First-principles data

We ran RPBE ΔSCF on r²SCAN+rVV10 geometries on a surface Ru atom (bonded to 6 Al and 4 Ru, and to Ti of the adsorbate; level with the adsorbate-free surface's top heavy atom) beside reacted TiBr4 (split into Br3Ti (on Al and Ru) and Br (on Ru)) on bare RuAl(110) surface (at a coverage of 1.00/nm²) (remark: its lab check passed, but had no case like this; other products may be lower) and found that its XPS chemical shift of Ru 3d5/2 from the substrate component is 0.48 eV.